Calculated properties

Task: estimate the r2SCAN+rVV10 result for a free-standing HfO$_2$ slab (parent phase: tetragonal P42/nmc, orientation: (110), cation layers: 6) (hkl for a 3.6 × 3.6 × 5.2 Å cell, 1 O_ads (peroxo) per 26 Å² cell per side) (remark: the same calculation in HSE06 missed its lab check; it may have no barrier to the lower form; only metastable; the k-mesh can miss a band edge).
Answer: E$_{vac}$ − E$_{VBM}$(bulk) averaged over both surfaces 8.00 eV

Q: What does one-shot HSE06 on r2SCAN+rVV10 orbitals and geometries give for a free-standing Hf$_{0.5}$Zr$_{0.5}$O$_2$ slab (parent phase: tetragonal P42/nmc, orientation: (001), cation layers: 8) (indices based on a 3.6 × 3.6 × 5.2 Å unit cell, layered Hf/Zr ordering, bare surfaces) (remark: not checked against measurements; the k-mesh can miss a band edge)?
A: The ionization energy averaged over both surfaces is 8.39 eV, the mean electron affinity of the two faces is 3.08 eV and the calculated bandgap energy (counting any surface states) is 5.3 eV.

Q: What does HSE06 on r2SCAN+rVV10 geometries give for a free-standing (111) film of 2 cation layers cut from monoclinic (P21/c) ZrO2 (in-plane lattice relaxed, with areas as cut, bare) (remark: not checked against measurements; the film left that phase as it relaxed, and what it became depends on the search; the k-mesh can miss a band edge)?
A: The ionization energy averaged over both surfaces is 8.47 eV, the mean electron affinity of the two faces is 2.77 eV and the calculated bandgap energy (counting any surface states) is 5.7 eV.

Task: estimate the r2SCAN+rVV10 result for a free-standing (001) film of 5 cation layers cut from α-PbO2-type (Pbcn) TiO2 (indexed on a 4.5 × 5.5 × 4.9 Å cell, bare) (remark: not checked against measurements; the k-mesh can miss a band edge).
Answer: ionization energy averaged over both surfaces 7.20 eV, mean electron affinity of the two faces 4.35 eV and calculated bandgap energy (counting any surface states) 2.9 eV